DFT results

r²SCAN+rVV10 predicts that RbLiSe (P4/nmm) has a net magnetization of 0.00 Bohr magnetons per atom.
r²SCAN+rVV10 predicts that BeNiF6 (Pbca) has a net magnetization of 0.00 Bohr magnetons per atom.